DFT results

Task: estimate the HSE12 result for ZnGa3 (space group I4/mmm).
Answer: calculated band gap 0.00 eV

Q: What does LDA+SOC give for dhcp gold?
A: The calculated band gap is 0.00 eV.
As measured, Au (phase not stated) has a band gap of 0 eV (a metal, no gap).

Q: What does HSE06 give for monoclinic Cs5HBr3F (space group No. 8)?
A: The calculated band gap is 4.08 eV.

Q: What does PBEsol give for tetragonal Rh3Al (space group No. 127) (on the lattice of Pd3Al)?
A: The calculated band gap is 0.00 eV.